First-principles data

Task: estimate the LAK ΔSCF on r²SCAN geometries result for an O atom (neighbours Ga at 1.83 Å (which has 4 O), In at 2.14 Å (7 O), In at 2.33 Å (5 O); H at 2.24 Å; 2.24 Å from the defect) at an O vacancy holding one H (charge -1; as H on metal; the missing O was bonded to 2 In and 1 Ga; nearest metals Ga at 1.6 Å, In at 1.9 Å, In at 2.4 Å, In at 3.1 Å and Ga at 3.1 Å) in amorphous indium-gallium oxide (2:1 In:Ga) (remark: not checked against measurements; a learned potential made the glass; metals trap two of the electrons, and in HSE06 such forms are almost never as stable as charge +1; without the cell's charged background, about 0.2 eV higher per unit of positive charge).
Answer: O 1s binding energy relative to the average for oxygen in the defect-free film -0.19 eV

Task: estimate the PBEsol ΔSCF on HSE06 geometries result for an O atom (bonded to 2 Si at 1.60 to 1.61 Å with an angle of 134°; 6.0 Å into the amorphous SiO2 from the interface) in a stack of amorphous SiO2 on β-Ga2O3(001) (remark: atoms' shifts narrowly missed their lab check; one small model of the interface; includes this model's interface dipole).
Answer: O 1s CLS vs. the average BE in the β-Ga₂O₃ interior 0.73 eV, initial-state part of the O 1s shift (relative to the mean line inside the β-Ga2O3) -0.83 eV and final-state (screening) part of the O 1s shift (relative to the mean line inside the β-Ga2O3) 1.56 eV